First-principles data

| Compound | Space group | Functional | Result |
|---|---|---|---|
| La5Zn2Ga | I4/mcm | DFT (r2SCAN) | highest ν_NQR(Ga) 6.49 MHz |
| rhombohedral CaLa3Pt3 | #148 | DFT (r2SCAN) | highest ν_NQR(La) 3.43 MHz; platinum electric field gradient (Vzz) -17.1 ×10²¹ V/m²; ηQ(Pt) 0.77 |